Calculated properties

Ru(PhEt) adsorbed on Ru(0001) (PhEt: ethylbenzene) was studied in r2SCAN+rVV10//rev-vdW-DF2 (remark: the same calculation in rev-vdW-DF2 missed its lab check), where its energy of formation from Ru(s), CH4(g) and H2(g) equals 7.36 eV.